DFT results

At the r2SCAN+rVV10 level, the etch step (*O)3SiF + HBr(g) → (*O)2SiBrF + *OH (HBr breaking the Si-O back bond) on amorphous SiO<sub>2</sub> surface with a coverage of 4.1 OH/nm² (at the Si that starts bonded to F at 1.56, O at 1.61, O at 1.62 and O at 1.63 Å, whose 1.63 Å bond breaks, 1.45 nm² cell) (remark: one patch of a glass that a learned potential made; one site of one small amorphous model; the surface is metastable, as it has a lower form; charges from the smooth valence density) shows a transition-state Bader charge q of the reacting oxygen atom of -1.50 e, a transition-state Bader charge q of the reacting silicon atom of 3.13 e, a transition-state Bader charge q of the reacting bromine atom of -0.63 e and a transition-state Bader charge q of the reacting hydrogen atom of 0.68 e. According to r2SCAN+rVV10, the reaction O-H* + HfCp2Me2 → O-Hf(C5H5)2Me* + CH4 (HfCp2Me2 = bis(cyclopentadienyl)dimethylhafnium) at a full inhibitor layer of (dimethylamino)trimethylsilane (bound by SiMe3(NMe2) + H* → SiC3H9* + C2H7N; 2.5 per nm²) on OH-terminated amorphous HfO<sub>2</sub> (6.7 OH nm⁻²) (1.19 nm² cell) (remark: one patch of a glass that a learned potential made) has a transition-state Bader charge of the reacting O atom of -1.29 e, a transition-state Bader charge of the reacting H atom of 0.46 e, a transition-state Bader charge of the reacting Hf atom of 2.25 e and a transition-state Bader charge of the reacting C atom of -0.43 e. At the r2SCAN+rVV10 level, the reaction O-H* + MoO2Cl2 → O-MoO2Cl* + HCl at a full inhibitor layer of dichlorodimethylsilane (bound by SiMe2Cl2 + H* → SiC2H6Cl* + HCl; 3.6 per nm²) on amorphous Al2O3 with 7.2 OH per nm² (1.11 nm² cell) (remark: one patch of a glass that a learned potential made; the slab has a lower form) shows a transition-state Bader charge of the reacting O atom of -1.36 e, a transition-state Bader charge of the reacting H atom of 0.40 e, a transition-state Bader charge of the reacting Mo atom of 2.60 e and a transition-state Bader charge of the reacting Cl atom of -0.41 e.